DFT results

Crystal, Case, Functional, Remark, Result
pristine Ru(0001), "reaction Hacac → C5H7O2* + H* (by C-H scission; Hacac = acetylacetone (enol)), 1.01 nm² cell", RPBE//r2SCAN+rVV10, r2SCAN+rVV10 missed its lab check on barriers, activation energy from the adsorbed state 0.05 eV; apparent activation energy relative to the separated reactants 0.49 eV
"hydrogen-passivated (2×1) reconstruction of the silicon (001) surface, outside the reaction site", "reaction Br* + H* → HBr(g) (recombinative desorption) at the two atoms of one dimer (Ge-Br and Ge-H), 2.36 nm² cell", ωB97M-V//r2SCAN+rVV10 with a CCSD(T) cluster correction, r2SCAN+rVV10 missed its lab check on barriers; the saddle may be that of another motion, "activation energy 2.07 eV; reverse barrier height with respect to the products in their adsorbed state 0.03 eV; overall activation energy, largest rise from any state to a later one, with desorption included 2.40 eV"